Calculated properties

An O atom (neighbours Ga at 1.84 Å (which has 4 O), Zn at 2.04 Å (5 O), Ga at 2.18 Å (5 O), In at 2.27 Å (6 O)) in amorphous In-Ga-Zn oxide (In:Ga:Zn = 1:4:1) (defect-free, quenched sample 5, 1 eV broadening, energy scale calibrated to ZnO's measured peak) was studied in LAK with a full core hole on r2SCAN geometries (remark: such values missed their lab check; a learned potential made the glass), where its photon energy at which the O K-edge absorption cross section first reaches 0.25 Mb equals 532.34 eV, its normalized first moment of the O K-edge XAS spectrum over 528–548 eV equals 538.35 eV, its photon energy of the 1st of 2 absorption maxima at the oxygen K edge equals 534.1 eV and its O K-edge XAS peak position (peak 2 of 2) equals 538.5 eV.

a Pca2_1 HfO2 (111) slab in vacuum (6 cation layers) (polar axis c, 1×2 cell, with 2 × (OH⁻ added on the positive face and H⁺ added on the negative face), doped with 2 Al for Hf and 1 O vacancy per 90 Å² cell, dopants in the outermost cation layer at the polarization's positive face) was studied in r2SCAN on r2SCAN+rVV10 geometries (remark: not checked against measurements; includes a lasting rearrangement of the host), where its energy to dissolve Al from α-alumina, with the displaced host cations forming monoclinic HfO2 equals 0.271 eV per Al.

The vacancy-F pair (Va_Si–F_O) in zircon-type O4SiZr (charge -3, atom: Zr with 7 O at 1.99 to 2.42 Å and 1 F at 2.23 Å, 2.2 Å from the defect) was studied in DFT (r2SCAN), where its Zr Bader charge q (ground state) equals 2.74 e and its Zr Bader charge variation ΔQ with respect to the perfect lattice equals -0.01 e.

the reaction Al(CH3)2Cl* → Al(CH3)2* + Cl* on Al-terminated θ-CuAl2(001) precovered with 8.2 Cl per nm² (1.46 nm² cell) was studied in harmonic transition-state theory on optB88-vdW//rev-vdW-DF2 (remark: the same calculation in rev-vdW-DF2 missed its lab check on clean surfaces' barriers; the surface itself rearranges; the layer rearranges into a higher form than its reference, and a lower one may exist; only an estimate, as no saddle converged; may be too fast, as any rise to the separated fragments isn't counted), where its log10(k1/s⁻¹), forward step, T = 200 °C equals -5.3, its log10(k1/s⁻¹), forward step, T = 300 °C equals -2.6, its log10(k1/s⁻¹), forward step, T = 400 °C equals -0.7 and its log10 of the reactive sticking probability at 300 °C, assuming no blocking by the layer equals -14.5.

A surface Ti atom (bonded to 8 Si, and to O of the adsorbate; 0.1 Å above the adsorbate-free surface's top heavy atom) beside reacted W(CO)6 (split into C6O5W (on Si and Ti) and O (on Si and Ti)) on clean (001)-oriented C54 TiSi2 surface (coverage 0.64 per nm²) was studied in PBEsol ΔSCF on r2SCAN+rVV10 geometries (remark: its lab check passed, but had no case like this; the thin slab distorts; the surface is metastable, as it has a lower form; other products may be lower), where its Ti 2p3/2 binding energy shift relative to the substrate peak equals 0.55 eV.

Within PBEsol ΔSCF on r2SCAN+rVV10 geometries, a Hf atom (in C9H24HfN3; bonded to 3 N, and to O of the surface) of the adsorbed product of the step Hf(NEtMe)4 → Hf(NEtMe)3* + NEtMe* on bare alpha-quartz SiO2 (0001) with a siloxane (Si–O–Si) bridged termination (coverage 0.70 per nm²) (remark: its lab check passed, but had no case like this; its calibration, in a metal, may not carry over; the product may have lower forms; less sure for a transition metal in a compound) is found to have a BE(Hf 4f7/2) relative to E_vac of the surface prior to adsorption (single-line experimental calibration) of 20.37 eV.

Within DFT (r2SCAN), substitutional P on the Ni sublattice at the NiAl(110)/N-terminated wurtzite AlN(000-1) coincidence interface (one solute atom per 0.93 nm², matched at 8:11 surface cells, rotated by 12.4°, AlN strained by 3.7% and -2.7%) (remark: not checked against measurements; an idealized interface, with no sites tried inside the AlN; the conductor would break within itself first) is found to have a substitutional-solute segregation energy to the NiAl fracture surface from bulk NiAl (negative for favorable segregation) of -3.11 eV.

Within DLPNO-CCSD(T)/CBS//B3LYP-D4 plus ωB97M-V/SMD solvation, the aqueous cleavage of the Si-Si bond of SiH3-SiH3 (a cluster model of silicon) by OH⁻ (6 further explicit waters, etchant at 1 mol/L, associative path) (remark: this method missed its lab check) is found to have a ΔG of the product complex vs. separated reactants (25 °C) of -78.7 kJ mol⁻¹.

Within LAK on r2SCAN geometries, a Zn atom (bonded to 4 O; 3.93 Å from the defect) at an O vacancy holding two H (charge +2; as one H on metal and a hydroxyl; the missing O was bonded to 1 Ga and 3 Zn; nearest metals Zn at 1.8 Å, Zn at 1.9 Å, Ga at 2.2 Å, Zn at 2.9 Å and Ga at 3.3 Å) in a-InGaZnO (In:Ga:Zn = 1:3:2) (remark: such values missed their lab check; a learned potential made the glass) is found to have a ⁶⁷Zn C_Q of -6.8 MHz.

Ru on Ti's site in rutile TiO2 [P42/mnm] (charge +3, spin 1/2, about Cs symmetry, nucleus: Ti with 6 O at 1.84 to 2.11 Å, 3.09 Å from the atom with the most spin, mean of 2 alike) was studied in hybrid DFT (HSE06) (remark: not checked against measurements), where its quadrupole coupling constant eQV_zz/h for titanium-47 equals 15.5 MHz and its η_EFG equals 0.16.

The recoil ejection of NH from the surface of AlN(10-10) terminated by one OH per surface Al atom and one H per surface N atom (kick along the outward normal to the group NH as a whole, which has 3 N-Al bonds to the surface and whose N lies 2.25 Å below the highest atom, 0.93 nm² cell at 0 K, one trajectory after a recoil of 10.84 eV) was studied in r2SCAN molecular dynamics, where its mag. moment on the NH (atomic spheres, 4.67 fs) equals 0.00 μB, its mag. moment on the NH (atomic spheres, 10.19 fs) equals 0.00 μB, its mag. moment on the NH (atomic spheres, 17.66 fs) equals 0.38 μB, its mag. moment on the NH (atomic spheres, 28.11 fs) equals 0.99 μB, its mag. moment on the NH (atomic spheres, 42.34 fs) equals 1.07 μB and its mag. moment on the NH (atomic spheres, 61.73 fs) equals 1.16 μB.

The step along [001] on the (110) surface of Ir [Fm-3m, no. 225] (unreconstructed, one layer high, from the vicinal (320) surface with terraces 6.8 Å wide, for the Ir atom with 7 neighbours within 3.25 Å) was studied in DFT (PBEsol), where its outward relaxation perpendicular to the vicinal surface relative to the bulk-terminated position equals -0.15 Å, its mean bond-length relaxation (d − d_bulk)/d_bulk equals -2.8 % and its centre of the occupied d band (εd − EF) equals -3.02 eV.

An O atom (bonded to 3 Ga at 1.81 to 2.01 Å) in amorphous Ga2O3 (defect-free, quenched sample 6) was studied in DFT (r2SCAN) (remark: such values missed their lab check; a learned potential made the glass), where its nuclear quadrupole coupling constant C_Q of ¹⁷O equals 5.42 MHz and its quadrupolar asymmetry equals 0.45.

Within r2SCAN on HSE06 geometries, the Li-Pt pair (Li_i–Pt_Si) in diamond cubic Si [Fd-3m, no. 227] (charge -1, spin 1, about Cs symmetry, nucleus: Si with 4 Si at 2.35 to 2.37 Å, 3.7 Å from the atom with the most spin, mean of 2 alike) (remark: the ground state is unsure; sensitive to the k-mesh) is found to have a net unpaired spin inside the atomic Voronoi polyhedron of 0.041 electrons.

An O atom (bonded to 2 In and 2 Zn; 2.52 Å from the defect) at interstitial H (charge -1; as H on metal; nearest metals Zn at 1.8 Å, Zn at 1.8 Å, Zn at 2.5 Å, Zn at 2.7 Å and In at 3.0 Å) in amorphous In-Ga-Zn oxide (In:Ga:Zn = 1:1:2) was studied in HSE06 on r2SCAN geometries (remark: such values missed their lab check; a learned potential made the glass; usually not the lowest form at this charge), where its nuclear quadrupole coupling constant C_Q of ¹⁷O equals 1.86 MHz.

Within rev-vdW-DF2, Ru(MeCp)2 adsorbed on Ru(0001) precovered with 1.3 (MeCp) per nm² (1.59 nm² cell) is found to have a q_Bader(ads) of -0.07 e, a ΔWF on adsorption of -0.67 eV and a top harmonic vibrational frequency of the adsorbed species of 3146 cm-1.

One impact of a neutral 25 eV He atom on clean W(100) (incident along the normal, on a line that passes 1.46 Å from W at the top and 1.59 Å from W at the top, slab at 0 K) was studied in r2SCAN+rVV10 on r2SCAN geometries (remark: not checked against measurements; one trajectory, not a mean; too near zero to tell its sign), where its post-impact energy of the relaxed slab and all species leaving it, kinetic energy excluded, with respect to the original slab and the isolated projectile equals -0.11 eV.

Within RPBE//rev-vdW-DF2, TaCl5 adsorbed on Si-terminated TaSi2(10-12) precovered with 3.9 N(CH3)2 per nm² (1.53 nm² cell) (remark: the same calculation in rev-vdW-DF2 missed its lab check on clean surfaces; it binds differently on the clean surface) is found to have a weakening of adsorption relative to the clean surface (positive if weaker) of 0.39 eV.

a van der Waals bilayer of WSSe in AbA BcB registry with the Se sides of its two Se-W-S layers facing each other (at +2% biaxial strain, sites lettered from the bottom, anions in capitals) was studied in rev-vdW-DF2 with spin-orbit coupling (remark: not checked against measurements), where its VBM at Γ relative to the vacuum level above equals -5.744 eV, its fraction of the VBM probability density in layer 1 from the bottom equals 44 %, its fraction of the VBM probability density in layer 2 from the bottom equals 56 %, its K-point conduction-band minimum (CBM) measured from the upper-surface vacuum level equals -4.659 eV, its layer-projected weight of the conduction band minimum (CBM) on layer 1 from the bottom equals 99 % and its layer-projected weight of the conduction band minimum (CBM) on layer 2 from the bottom equals 1 %.

gaseous BCl2(NiPr2) (name: dichloro(diisopropylamino)borane) was studied in ωB97M-V//ωB97X-D3(BJ) (remark: the ion is at best metastable), where its proportion of B 2p character in the extra electron's orbital in the optimised anion structure equals 47 %, its proportion of Cl 3p character in the extra electron's orbital in the optimised anion structure equals 18 %, its proportion of B 2s character in the extra electron's orbital in the optimised anion structure equals 15 %, its excess-electron orbital weight outside the occupied free-atom shells (relaxed anion) equals 12 % and its RMS orbital radius of the additional electron in the relaxed negative ion equals 1.9 Å.

Within DD-r2SCAN, interstitial H in 3C-GaP (net spin 1 μB at charge 0 and 0 μB at charge -1, in a metastable form at charge -1) (remark: one charge is never the lowest (negative U); such barriers missed their lab check, and real ones can be far lower) is found to have a ΔEb for e⁻ capture (Marcus), initial charge state 0 of 0.18 eV and an Eb (Marcus), hole capture, q = -1 of 1.94 eV.

Within HISS, the vacancy-B pair (Va_Ge–B_Ge) in diamond-cubic Ge (net spin 1 μB at charge -2 and 0 μB at charge -3) (remark: the pair isn't bound at some charges; such barriers missed their lab check, and real ones can be far lower) is found to have an Eb,n (classical, CC diagram, q = -2 before capture) of 0.01 eV, a ΔEb for e⁻ capture (Marcus), initial charge state -2 of 0.02 eV and an Eb (Marcus), hole capture, q = -3 of 0.83 eV.

layered hexagonal ZnO with Ga donors on 4.17% of the cation sublattice and compensating metal-site vacancies on 2.08% of it, flat layers imposed (stress-free, one quasi-random Zn45Ga2O48 cell) was studied in HSE06 on r2SCAN+rVV10 geometries (remark: this method missed its lab check), where its calculated band gap Eg (counting any defect levels) equals 2.63 eV.

An O atom (neighbours Ga at 1.84 Å (which has 5 O), Ga at 1.85 Å (4 O), Ga at 1.94 Å (5 O), Ga at 2.30 Å (5 O)) in amorphous ternary oxide containing gallium and zinc in a mole ratio of 5 to 1 (defect-free, quenched sample 2, 1 eV broadening, energy scale calibrated to ZnO's measured peak) was studied in LAK with a full core hole on r2SCAN geometries (remark: such values missed their lab check; a learned potential made the glass), where its photon energy at which the O K-edge absorption cross section first reaches 0.25 Mb equals 533.07 eV, its normalized first moment of the O K-edge XAS spectrum over 528–548 eV equals 539.68 eV, its photon energy of the 1st of 3 absorption maxima at the oxygen K edge equals 534.8 eV, its O K-edge XAS peak position (peak 2 of 3) equals 539.5 eV and its photon energy at the 3rd of 3 O K-edge absorption maxima equals 545.9 eV.